r2SCAN predicts that Pd₃Sb₂Se₂ (space group P3̄m1, #164) has a ρ of 8.26 g/cc, a decomposition energy ΔEd (compound minus competing phases) of 75 meV atom⁻¹, a crystal binding energy relative to isolated atoms of 3.57 eV per atom and an electronic DOS g(EF) of 0.38 per eV per atom. r2SCAN gives LiSiBS₄ (space group I4̄, #82) a ρ of 2.31 g/cc, a decomposition energy ΔEd (compound minus competing phases) of 13 meV atom⁻¹ and a crystal binding energy relative to isolated atoms of 4.31 eV per atom.